Within MACE-MPA-0 (machine-learned potential), CdMg2Zn2STe4 in Cm is found to have a bulk modulus K of 42 GPa. triclinic KBiIn$_{2}$I$_{5}$Cl in No. 1 was studied in DFT (PBEsol), where its bulk modulus K equals 11 GPa. tetragonal Rb$_{2}$CuF$_{5}$ in No. 123 was studied in HSE06 hybrid DFT (remark: not the ground state), where its bulk modulus K equals 25 GPa. Within SevenNet-l3i5 (machine-learned potential), triclinic TaNbW$_{8}$Mo$_{2}$ in No. 2 is found to have a bulk modulus K of 289 GPa. Within DFT-LDA, rhombohedral YAuO$_{2}$ in No. 166 is found to have a bulk modulus K of 137 GPa. Within DFT (PBEsol), orthorhombic Cu$_{2}$HgPbS$_{2}$Se$_{2}$ in No. 42 is found to have a bulk modulus K of 63 GPa. Within DFT (PBEsol), LaRh2Si2C in I4/mmm is found to have a bulk modulus K of 173 GPa. monoclinic CaPb$_{2}$SnTe$_{4}$ in No. 10 was studied in PET-OMat-S (machine-learned potential), where its bulk modulus K equals 40 GPa. cubic TiNi$_{2}$Si in No. 225 was studied in DFT (PBEsol), where its bulk modulus K equals 210 GPa. Within PET-MAD-S 1.6 (machine-learned potential), monoclinic ScSb$_{2}$S$_{4}$Br in No. 12 is found to have a bulk modulus K of 33 GPa. tetragonal ScPSe in No. 139 was studied in SOGGA11, where its bulk modulus K equals 102 GPa. In5As4Sb in Imm2 was studied in PET-OMAD-S (machine-learned potential), where its bulk modulus K equals 50 GPa. Within DFT (PBEsol), tetragonal Ba$_{4}$H$_{4}$At$_{3}$Cl in No. 107 is found to have a bulk modulus K of 24 GPa. Within DFT (PBEsol), tetragonal SrY$_{2}$Ag$_{2}$Au in No. 107 is found to have a bulk modulus K of 63 GPa. Within PET-OMAD-S (machine-learned potential), Ti10PbSi in C2/m is found to have a bulk modulus K of 113 GPa. Within DFT (PBEsol), orthorhombic TiNbMo in No. 74 is found to have a bulk modulus K of 178 GPa.